First-principles data

amorphous InGaZnO4 (cooled at 270 K/ps), O atom (bonded to 2 Ga and 2 Zn; to 2 Ga and 1 Zn without the defect; 2.56 Å from the defect) at an O vacancy holding one H (charge +1; as H on metal; the missing O was bonded to 1 In and 2 Ga; nearest metals Ga at 1.8 Å, Ga at 2.0 Å, In at 2.5 Å, In at 3.2 Å and Zn at 3.2 Å)
functional: r²SCAN
remark: such values missed their lab check; a learned potential made the glass; includes a lasting rearrangement of the glass
¹⁷O quadrupolar coupling constant C_Q: 4.00 MHz
EFG tensor asymmetry: 0.44